dielectric-dependent PBE0 gives the a-P0.7Hf0.3O2.35/GaN interface (remark: a learned potential made the glass) a computed insulator gap of 8.91 eV. r²SCAN+rVV10 predicts that cubic NaBr(100) with a face-centered cubic Pt(100) overlayer (remark: this method failed a lab check: work of separation) has a work of separation of 0.698 J/m². r²SCAN+rVV10 gives tetragonal Ag2BaGeS4(100) with a face-centered cubic Pt(110) overlayer (remark: this method failed a lab check: work of separation) a work of separation of 1.71 J/m². r²SCAN+rVV10 with HSE06 band edges predicts that a cubic PbF2(111)/trigonal InSiTe3(0001) stack has a valence offset (film less substrate) of -2.11 eV and a conduction offset (film less substrate) of 2.45 eV. r2SCAN gives TaIr6Ga in Fm-3m a shear modulus of 155 GPa and a Young's modulus of 401 GPa. r2SCAN predicts that yttrium hafnate pyrochlore has a bulk modulus of 182 GPa. r²SCAN+rVV10 with HSE06 band edges predicts that bcc Cr(110) on a t-ZrO2(100) substrate (remark: this method failed a lab check: a barrier's change between two metals on one substrate) has an electron barrier of 0.610 eV and a hole barrier of 5.08 eV. r²SCAN+rVV10 with HSE06 band edges predicts that Pnma LaYO3(100) on Fd-3m ZnGa2O4(110) has a valence offset (film less substrate) of -0.0534 eV and a conduction offset (film less substrate) of 1.88 eV.